We ran PBEsol + Landauer transport on Co substituting for Al at the Σ7 (321)[-111] symmetric tilt grain boundary in CsCl-type RuAl (3.0 solute atoms per nm²) (remark: the same calculation in r2SCAN missed its lab check on pure metals' clean boundaries; what a magnetic solute adds depends strongly on the functional; may not be converged) and found that its segregation-induced change in GB specific resistance is 0 fΩ m², its ASR (area-specific resistance) is 1.06 fΩ m², its R̄ is 59.3 % and its Landauer conductance per unit area is 0.5571 ×10¹⁵ S/m².
When Ga-site Mg complexed with Ga-site Zn in β-Ga2O3 [C2/m, No. 12] (lowest formation energy configuration for each q) is calculated with r2SCAN (remark: the supercell may bias an open shell's anisotropy; not checked against measurements), the dΔE_f/dε for (001) in-plane biaxial strain (positive in tension), q = -1, εF = 0 at the VBM is -127 meV/% and the dE_f/dε (uniaxial stress ∥ [100], tensile ε > 0, q = -1, EF = E_VBM) is -49 meV/%.